Task: estimate the r²SCAN result for Ti2ZrMoSeS7 (Cm) (remark: doubtful: it includes the strain energy of another functional's geometry).
Answer: mixing energy relative to Ti2ZrMoSe8 and Ti2ZrMoS8 in the C2/m structure -1.625 meV atom⁻¹